DFT results

rock-salt MgO, sulfur atom occupying an oxygen lattice site, charge +3, spin 1/2, about C1 symmetry, nucleus: S with 1 O at 1.69 Å and 6 Mg at 2.20 to 2.74 Å, part of the defect and with the most spin by HSE06 (remark: this charge is never the stable one; the isotropic part lacks core polarization) => isotropic component of the sulfur-33 hyperfine interaction 30.1 MHz, b(³³S) [A∥ = a + 2b] 48.2 MHz